Task: estimate the LAK + Landauer transport result for Mg at the Σ11 (113)[1-10] symmetric tilt grain boundary in bcc Mo (substituting for Mo, 3.04 solute atoms per nm²) (remark: the same calculation in r2SCAN missed its lab check on pure metals' clean boundaries; may not be converged).
Answer: specific resistance added to the clean boundary's 0.247 fΩ m², specific resistance 1.16 fΩ m², mean electron reflection probability 57.6 % and Landauer conductance per area 0.4983 ×10¹⁵ S/m²

Q: What does r2SCAN + Landauer transport give for P at the Σ7 (321) symmetric tilt boundary with a [-111] tilt axis in fcc iridium (taking the place of iridium atoms, 3.62 solute atoms per square nanometre) (remark: this method missed its lab check on pure metals' clean boundaries; the solute changed the boundary's structure; may not be converged)?
A: The specific resistance added to the clean boundary's is 0.043 fΩ m², the specific resistance is 0.798 fΩ m², the mean electron reflection probability is 61.5 % and the Landauer conductance per area is 0.7708 ×10¹⁵ S/m².

Task: estimate the PBEsol + spin-orbit coupling + Landauer transport result for B at the Σ13 (431)[-111] symmetric tilt grain boundary in bcc W (interstitial, 3.91 solute atoms per nm²) (remark: the same calculation in r2SCAN missed its lab check on pure metals' clean boundaries; the solute changed the boundary's structure; the functionals differ widely on the added resistance; may not be converged).
Answer: specific resistance added to the clean boundary's -0.070 fΩ m², specific resistance 1.47 fΩ m², mean electron reflection probability 53.1 % and Landauer conductance per area 0.3605 ×10¹⁵ S/m²

Q: What does LAK + Landauer transport give for Si at the Σ5 (001) twist grain boundary in fcc Cu (substituting for Cu, 1.56 solute atoms per nm²) (remark: the same calculation in r2SCAN missed its lab check on pure metals' clean boundaries; may not be converged)?
A: The specific resistance added to the clean boundary's is 0.068 fΩ m², the specific resistance is 0.224 fΩ m², the mean electron reflection probability is 19.9 % and the Landauer conductance per area is 0.8852 ×10¹⁵ S/m².

Q: What does PBEsol + Landauer transport give for F at the (11-23)[1-100] symmetric tilt grain boundary in hcp Ru (substituting for Ru, 1.21 solute atoms per nm²) (remark: the same calculation in r2SCAN missed its lab check on pure metals' clean boundaries; may not be converged)?
A: The specific resistance added to the clean boundary's is 0.049 fΩ m², the specific resistance is 0.697 fΩ m², the mean electron reflection probability is 54.7 % and the Landauer conductance per area is 0.7842 ×10¹⁵ S/m².

Q: What does r2SCAN + Landauer transport give for the Σ7 (321) symmetric tilt boundary about [-111] in CsCl-type RuAl with copper in place of aluminum (solute coverage 1.0 atoms/nm²) (remark: this method missed its lab check on pure metals' clean boundaries; may not be converged)?
A: The specific resistance added to the clean boundary's is -0.050 fΩ m², the specific resistance is 1.07 fΩ m², the mean electron reflection probability is 59.4 % and the Landauer conductance per area is 0.5549 ×10¹⁵ S/m².

Task: estimate the PBEsol + Landauer transport result for O-decorated Σ5 (310)[001] symmetric tilt GB in face-centred cubic Al (interstitial site, solute coverage 3.96 atoms/nm²) (remark: the same calculation in r2SCAN missed its lab check on pure metals' clean boundaries; may not be converged).
Answer: specific resistance added to the clean boundary's 0.313 fΩ m², specific resistance 0.630 fΩ m², mean electron reflection probability 48.9 % and Landauer conductance per area 0.7752 ×10¹⁵ S/m²

Q: What does LAK + Landauer transport give for Ti substituting for Sc at the Σ3 (112)[1-10] symmetric tilt grain boundary in L12 Al3Sc (0.61 solute atoms per nm²) (remark: the same calculation in r2SCAN missed its lab check on pure metals' clean boundaries; may not be converged)?
A: The specific resistance added to the clean boundary's is 0.020 fΩ m², the specific resistance is 1.80 fΩ m², the mean electron reflection probability is 50.2 % and the Landauer conductance per area is 0.2794 ×10¹⁵ S/m².